Computed values

HSE06 gives Th4N2Sb2SO (space group C222) a computed direct gap Eg,dir of 0.778 eV and a median of the optical transition energies of 3.807 eV.
PET-OMat-S (machine-learned potential) predicts that H6 Li1 Mn1 Tl2 (space group P-3m1) (remark: doubtful: it relaxed to a cell whose proportions differ from the given one's by over 8%; without LO-TO splitting) has an ω_max(Γ) of 1682 cm^-1.
r²SCAN predicts that I1 Mg1 S2 Sb1 (space group C2/m) has an atomic volume of 25.7 A^3/atom.
mBEEF predicts that Ga4 Si1 Sr2 Zn3 (space group P-4m2) (remark: doubtful: it includes the strain energy of another functional's geometry) has an enthalpy of formation of -0.34 eV/atom.
HSE06 gives Al3 As3 Ga3 P1 Sb2 (space group Cm) (uniaxial [100] strain of +3%) an a-axis lattice constant of 7.304 Å, a lattice parameter b of 12.19 Å, a lattice constant c of 7.107 Å, a theoretical density of 4.426 g/cm^3, a mean nearest-neighbor separation of 2.465 Å and a minimum distance from P to its nearest neighbors of 2.371 Å.
PET-MAD-S 1.6 (machine-learned potential) gives Au1 Sb1 Sn1 (space group P4/nmm) an energy difference ΔE with respect to the F-43m ordered configuration of 11.55 meV per atom.
r²SCAN gives Be5 Fe1 (space group F-43m) (uniaxial [001] strain of +1.5%) an atomic volume of 8.5 A^3/atom.
r²SCAN predicts that C2 Hf2 N1 V1 (space group Imm2) (constrained to the Hf2NbC2N lattice) has a mean nearest-neighbor separation of 2.225 Å and an average nearest-neighbor distance at the 6-coordinate V site of 2.264 Å.